Calculated properties

r2SCAN+rVV10 predicts that a surface N atom (bonded to 5 Ti, and to Mo of the adsorbate; 0.1 Å above the adsorbate-free surface's top heavy atom) beside intact adsorbed MoCl5 on TiN(100) (clean surface) (coverage 0.86 per nm²) (remark: may be in another magnetic state) has a min. N-Ti bond distance of 2.08 Å, a length of the longest nitrogen–titanium bond of 2.16 Å and a surface–adsorbate N–Mo bond length of 2.24 Å.